compound, symmetry, system, theory, result, measured
rhombohedral LaPt2Si, "R-3m, no. 166", -, r2SCAN, mass per unit volume 11.38 g/cm^3; average nearest-neighbor distance 2.670 angstrom; length of lattice vector a 4.196 angstrom; lattice parameter c 16.00 angstrom; mean Si-site bond distance (CN = 6) 2.511 angstrom, -
tetragonal YSbO4, "I41/a, no. 88", -, HSE06, mass per unit volume 6.075 g/cm^3; average nearest-neighbor distance 1.960 angstrom; length of lattice vector a 5.202 angstrom; lattice parameter c 11.10 angstrom; mean Y-site bond distance (CN = 8) 2.359 angstrom, -
monoclinic ordered NaHgTe0.75Se0.25, "Cm, no. 8", -, r2SCAN, mass per unit volume 5.805 g/cm^3; average nearest-neighbor distance 2.731 angstrom; length of lattice vector a 18.85 angstrom; length of lattice vector b 5.657 angstrom; lattice parameter c 7.848 angstrom; β (conventional cell) 112.0 deg, -
Zr2AgCu, P4mm, -, r2SCAN, mass per unit volume 7.862 g/cm^3; average nearest-neighbor distance 2.818 angstrom; length of lattice vector a 3.384 angstrom; lattice parameter c 6.527 angstrom; mean Zr-site bond distance (CN = 14) 3.139 angstrom, -
tetragonal nickel disilicide, "I4/mcm, no. 140", -, r2SCAN, mass per unit volume 5.223 g/cm^3; average nearest-neighbor distance 2.404 angstrom; length of lattice vector a 5.495 angstrom; lattice parameter c 4.838 angstrom; mean Si-site bond distance (CN = 15) 2.752 angstrom, "NiSi2 (C1 (CaF2 type), Fm-3m): density 4.84 g/cm³"
Sr2AlNbO6, Fm-3m, -0.5% biaxial strain in the (110) plane, r2SCAN, mass per unit volume 5.540 g/cm^3; average nearest-neighbor distance 2.079 angstrom; smallest first-neighbour distance of niobium 1.975 angstrom; distance from niobium to the furthest atom in its first coordination sphere 1.980 angstrom; (110) out-of-plane strain 0.302 %, -
orthorhombic Ba2SrNa, "Cmmm, no. 65", -, r2SCAN, mass per unit volume 2.765 g/cm^3; average nearest-neighbor distance 4.186 angstrom; length of lattice vector a 6.325 angstrom; length of lattice vector b 6.329 angstrom; lattice parameter c 11.56 angstrom; mean Na-site bond distance (CN = 14) 4.441 angstrom, -
cubic TiCrNiAl, "F-43m, no. 216", under uniaxial strain of -2.4% in the [001] direction, r2SCAN, mass per unit volume 5.530 g/cm^3; average nearest-neighbor distance 2.626 angstrom; smallest first-neighbour distance of nickel 2.626 angstrom; distance from nickel to the furthest atom in its first coordination sphere 2.626 angstrom; average transverse strain 0.963 %, -
Ba2S3, Cmc21, -, r2SCAN, mass per unit volume 4.114 g/cm^3; average nearest-neighbor distance 2.733 angstrom; length of lattice vector a 8.247 angstrom; length of lattice vector b 8.935 angstrom; lattice parameter c 8.126 angstrom; average S nearest-neighbor distance 2.502 angstrom, "Ba2S3 (I41md): density 4.13 g/cm³ (single crystal, X-ray density, X-ray diffraction)"
orthorhombic PtSnS, "Pca21, no. 29", -, r2SCAN, mass per unit volume 9.822 g/cm^3; average nearest-neighbor distance 2.502 angstrom; length of lattice vector a 6.166 angstrom; length of lattice vector b 6.172 angstrom; lattice parameter c 6.145 angstrom; mean nearest-neighbour (NN) distance of tin for a coordination number of 4 2.605 angstrom, PtSnS (orthorhombic): density 10.06 g/cm³ (X-ray density)
rhombohedral TlKCl2, "R-3m, no. 166", -, HSE06, mass per unit volume 3.920 g/cm^3; average nearest-neighbor distance 3.198 angstrom; length of lattice vector a 4.542 angstrom; lattice parameter c 22.36 angstrom; mean Tl-site bond distance (CN = 6) 3.257 angstrom, -
L12 TaRh3, -, under uniaxial strain of -1.2% in the [001] direction, r2SCAN, mass per unit volume 14.16 g/cm^3; average nearest-neighbor distance 2.721 angstrom; smallest first-neighbour distance of rhodium 2.721 angstrom; distance from rhodium to the furthest atom in its first coordination sphere 2.743 angstrom; average transverse strain 0.379 %, -
Li2CdZnAs2, R3m, -, r2SCAN, mass per unit volume 4.997 g/cm^3; average nearest-neighbor distance 2.595 angstrom; length of lattice vector a 4.310 angstrom; lattice parameter c 21.16 angstrom; mean As-site bond distance (CN = 8) 2.643 angstrom, -
In6SbAs5, Cm, -, r2SCAN, mass per unit volume 5.465 g/cm^3; average nearest-neighbor distance 2.588 angstrom; length of lattice vector a 7.569 angstrom; length of lattice vector b 13.12 angstrom; lattice parameter c 7.678 angstrom; β (conventional cell) 109.1 deg, -
BaSr5Ga6, Cm, -, r2SCAN, mass per unit volume 3.928 g/cm^3; average nearest-neighbor distance 2.944 angstrom; length of lattice vector a 7.557 angstrom; length of lattice vector b 13.07 angstrom; lattice parameter c 8.853 angstrom; β (conventional cell) 106.1 deg, -
orthorhombic ordered W1.5Mo0.5Co, "Fmm2, no. 42", -, r2SCAN, mass per unit volume 15.22 g/cm^3; average nearest-neighbor distance 2.476 angstrom; length of lattice vector a 4.746 angstrom; length of lattice vector b 8.422 angstrom; lattice parameter c 8.355 angstrom; mean W-site bond distance (CN = 15) 2.878 angstrom, -
tetragonal Ta3Ni, "P4/mmm, no. 123", -, PBEsol, mass per unit volume 15.70 g/cm^3; average nearest-neighbor distance 2.690 angstrom; length of lattice vector a 2.779 angstrom; lattice parameter c 8.241 angstrom; mean first-shell distance at the Ta site 2.909 angstrom, -
NiCu2Sn, Amm2, -, r2SCAN, mass per unit volume 9.404 g/cm^3; average nearest-neighbor distance 2.571 angstrom; length of lattice vector a 4.269 angstrom; length of lattice vector b 5.452 angstrom; lattice parameter c 9.241 angstrom; mean Ni-site bond distance (CN = 12) 2.660 angstrom, -
tetragonal NiAgSn, "I4/mmm, no. 139", -, r2SCAN, mass per unit volume 9.039 g/cm^3; average nearest-neighbor distance 2.670 angstrom; length of lattice vector a 4.083 angstrom; lattice parameter c 12.58 angstrom; mean Ag-site bond distance (CN = 9) 2.798 angstrom, -
cubic Nb2TaMo, "Fm-3m, no. 225", -, r2SCAN, mass per unit volume 11.10 g/cm^3; average nearest-neighbor distance 2.822 angstrom; length of lattice vector a 6.517 angstrom; mean Ta-site bond distance (CN = 8) 2.822 angstrom, -
tetragonal SrFe2PAs, "I4mm, no. 107", -, r2SCAN, mass per unit volume 5.907 g/cm^3; average nearest-neighbor distance 2.409 angstrom; length of lattice vector a 3.846 angstrom; lattice parameter c 11.60 angstrom; mean Fe-site bond distance (CN = 4) 2.234 angstrom, -
cubic WMnNiAl, "F-43m, no. 216", -, r2SCAN, mass per unit volume 10.70 g/cm^3; average nearest-neighbor distance 2.538 angstrom; length of lattice vector a 5.862 angstrom; mean Ni-site bond distance (CN = 8) 2.538 angstrom, -
Cs2K2TiTe4, C222, -, r2SCAN, mass per unit volume 2.955 g/cm^3; average nearest-neighbor distance 3.077 angstrom; length of lattice vector a 7.934 angstrom; length of lattice vector b 15.39 angstrom; lattice parameter c 8.302 angstrom; mean K-site bond distance (CN = 4) 3.383 angstrom, -
tetragonal BaZnBiF, "P4/nmm, no. 129", -, r2SCAN, mass per unit volume 7.125 g/cm^3; average nearest-neighbor distance 2.750 angstrom; length of lattice vector a 4.546 angstrom; lattice parameter c 9.713 angstrom; mean Zn-site bond distance (CN = 8) 3.020 angstrom, -
cubic perovskite BaNbO3, -, -, r2SCAN, mass per unit volume 6.705 g/cm^3; average nearest-neighbor distance 2.220 angstrom; length of lattice vector a 4.100 angstrom; mean Ba-site bond distance (CN = 12) 2.899 angstrom, "a = 4.093 Å (perovskite, second of two samples, powder diffraction)"
monoclinic Sc4SnO8, "C2/m, no. 12", -, r2SCAN, mass per unit volume 4.020 g/cm^3; average nearest-neighbor distance 2.001 angstrom; length of lattice vector a 12.94 angstrom; length of lattice vector b 3.263 angstrom; lattice parameter c 10.17 angstrom; β (conventional cell) 124.9 deg, -
hexagonal ordered Mo0.5W0.5Rh3, "P-6m2, no. 187", -, r2SCAN, mass per unit volume 13.29 g/cm^3; average nearest-neighbor distance 2.681 angstrom; length of lattice vector a 5.463 angstrom; lattice parameter c 4.340 angstrom; mean nearest-neighbour (NN) distance of tungsten for a coordination number of 12 2.707 angstrom; mean nearest-neighbour (NN) distance of molybdenum for a coordination number of 12 2.705 angstrom, -
cubic VRhSn, "F-43m, no. 216", -, r2SCAN, mass per unit volume 8.320 g/cm^3; average nearest-neighbor distance 2.604 angstrom; length of lattice vector a 6.015 angstrom; mean V-site bond distance (CN = 4) 2.604 angstrom, -
hexagonal CaYPd4Al2, "P-6m2, no. 187", -, r2SCAN, mass per unit volume 6.621 g/cm^3; average nearest-neighbor distance 2.691 angstrom; length of lattice vector a 4.330 angstrom; lattice parameter c 9.400 angstrom; mean Ca-site bond distance (CN = 8) 3.061 angstrom, -
triclinic Zr3CuAu2Ga3Sn3, "P-1, no. 2", -, PBEsol, mass per unit volume 9.763 g/cm^3; average nearest-neighbor distance 2.850 angstrom; length of lattice vector a 5.788 angstrom; length of lattice vector b 5.961 angstrom; lattice parameter c 7.256 angstrom; mean nearest-neighbour (NN) distance of gold for a coordination number of 12 2.977 angstrom, -
monoclinic SrSnN2O8, "C2/m, no. 12", -, r2SCAN, mass per unit volume 4.294 g/cm^3; average nearest-neighbor distance 1.518 angstrom; length of lattice vector a 7.604 angstrom; length of lattice vector b 4.923 angstrom; lattice parameter c 7.533 angstrom; β (conventional cell) 96.43 deg, -
tetragonal MgAs2, "I4122, no. 98", -, r2SCAN, mass per unit volume 3.983 g/cm^3; average nearest-neighbor distance 2.528 angstrom; length of lattice vector a 7.943 angstrom; lattice parameter c 4.603 angstrom; mean Mg-site bond distance (CN = 4) 2.669 angstrom, -